formula & space group & case & functional & remark & result \\
\hline
BaCuOsO5 & C2/c & - & r2SCAN meta-GGA & - & Os–O nearest-neighbor distance 1.88 angstrom; Cu–O nearest-neighbor distance 1.92 angstrom; Ba–O nearest-neighbor distance 2.62 angstrom \\
scandium iridium telluride Sc7Ir2Te2 & Imm2 & Ir-193 Moessbauer spectrometry & r2SCAN meta-GGA & - & isomeric shift of iridium referred to Ir metal 2.49 mm/s \\
lead actinium silver sulfide PbAcAgS3 & P21/m & - & r2SCAN+rVV10 & - & hull distance 66 meV/atom; cohesive energy 4.51 eV/atom; D_calc 6.81 g/cm³; ΔHf (incl. SOC) -1.236 eV/atom \\
trimeric TcOF4 & - & - & r2SCAN+rVV10 & - & Tc–O nearest-neighbor distance 1.62 angstrom; Tc–F nearest-neighbor distance 1.82 angstrom \\
francium lithium chromium fluoride Fr2LiCrF6 & P-3m1 & - & r2SCAN+U & - & hull distance 0.0 meV/atom; D_calc 5.74 g/cm³; ΔHf (incl. SOC) -3.109 eV/atom \\
lithium cerium telluride Li5CeTe4 & Immm & - & r2SCAN+rVV10 & - & hull distance 49 meV/atom; cohesive energy 3.52 eV/atom; D_calc 4.16 g/cm³; ΔHf (incl. SOC) -1.262 eV/atom \\
tin telluride Sn5Te7 & C2/m & - & r2SCAN+rVV10 & - & ΔEf -0.20 eV/atom \\
intermetallic YHfCu6 & Pmm2 & - & r2SCAN meta-GGA & metallic, and in good metals electrons carry most of the heat & B/G 3.44; P-wave velocity VP 4.17 km s⁻¹; vt 1.91 km s⁻¹; mean acoustic wave velocity 2.15 km s⁻¹; Debye temperature TD 260 K; minimum lattice thermal conductivity 0.73 W/(m K) \\
SrTh2Se5 & P21/c & - & r2SCAN+rVV10 & - & hull distance 0.0 meV/atom; cohesive energy 5.67 eV/atom; D_calc 7.23 g/cm³; ΔHf (incl. SOC) -2.148 eV/atom \\
Y4SnPTe2 & P2/m & - & r2SCAN+rVV10 & - & Y–P nearest-neighbor distance 2.87 angstrom; Y–Sn nearest-neighbor distance 2.97 angstrom; Y–Te nearest-neighbor distance 3.09 angstrom \\
intermetallic TiVMn & Amm2 & - & r2SCAN meta-GGA & - & ΔEf -0.09 eV/atom \\
barium europium protactinium oxide Ba3EuPa2O9 & C2 & - & r2SCAN meta-GGA & - & ΔEf -3.51 eV/atom \\